Calculated properties

r²SCAN gives ZnTbKO<sub>3</sub> (Cmcm) an atomic volume of 16.3 Å³ per atom.

HSEsol gives InY<sub>3</sub>O<sub>6</sub> (Ia-3) an atomic volume of 14.1 Å³ per atom.